Simulation summary

At the r2SCAN level, sodium holmium telluride (NaHo2Te3) in P3m1 shows a bulk modulus of 40 GPa.
At the r2SCAN level, iron titanium oxide (Fe5TiO9) in Cc shows a bulk modulus of 201 GPa.
According to r2SCAN, calcium lead zirconium oxide (Ca5Pb3Zr8O24) in R3 has a bulk modulus of 148 GPa.
At the PBEsol level, Pt3InGa2 in P6/mmm shows a bulk modulus of 157 GPa.
According to r2SCAN, the W-Mo-Tc-Al compound WMo2Tc3Al in P4/nmm has a bulk modulus of 265 GPa.
At the r2SCAN level, the Y-Zr-Mn-Fe compound YZr3Mn4Fe16 in P-43m shows a bulk modulus of 132 GPa.
At the r2SCAN level, NdScTe2 in R-3m shows a bulk modulus of 65 GPa.
According to r2SCAN, nickel copper phosphide (Ni3Cu2P8) in P-1 has a bulk modulus of 94 GPa.
At the r2SCAN level, hafnium silicide (Hf3Si) in I-4 shows a bulk modulus of 130 GPa.
At the r2SCAN level, Sr2AgInP2H2 in Pccm shows a bulk modulus of 47 GPa.
At the r2SCAN level, osmium beryllium germanide (OsBeGe) in Fdd2 shows a bulk modulus of 226 GPa.
According to r²SCAN+rVV10, strontium niobium oxide (Sr2NbO4) in I4/mmm has a bulk modulus of 145 GPa.
According to r2SCAN, lithium magnesium hafnium nitride (Li5MgHf18N24) in P-3m1 has a bulk modulus of 256 GPa.
According to r2SCAN, silver gold chromium sulfide (Ag2AuCrS4) in Pbam has a bulk modulus of 58 GPa.
At the r²SCAN+U level, copper platinum oxide (Cu2PtO3) in Cccm shows a bulk modulus of 174 GPa.
At the r2SCAN level, Be3GePN5 in P1 shows a bulk modulus of 221 GPa.